Calculations on Mg2CoNiAs2 in Ibam with DFT-r2SCAN yield a Mg-site V_zz of -0.99 ×10²¹ V/m², a Mg-site field-gradient asymmetry parameter of 0.04, a Mg NQCC (absolute value) of 4.76 MHz, a position of the highest-frequency peak in the magnesium NQR spectrum of 1.43 MHz, a Co-site V_zz of 2.69 ×10²¹ V/m² and a Co-site field-gradient asymmetry parameter of 0.59.

Calculations on layered LiFe(SO4)(OH) with r2SCAN+U shifted to the HSE06 gap yield an E_onset (direct absorption, α = 1/μm) of 4.45 eV, a computed absorption edge offset above E_g of 0.27 eV, an E_onset (direct absorption, α = 10/μm) of 7.01 eV, an α at 589 nm (direct transitions only) of 0.00 per μm and an ideal solar cell efficiency η (thickness L = 0.5 μm, direct absorption) of 0.0 %.

Calculations on Sr6PdAu in R-3 with DFT-r2SCAN yield a ρλ figure of merit along the worst transport axis of 40.3 ×10⁻¹⁶ Ω m² and a degree of transport spin polarisation of 4 %.

Calculations on Ag6TcF12 in R-3 with DFT-r2SCAN yield a shortest Tc–F bond length of 1.94 angstrom and a shortest Ag–F bond length of 2.18 angstrom.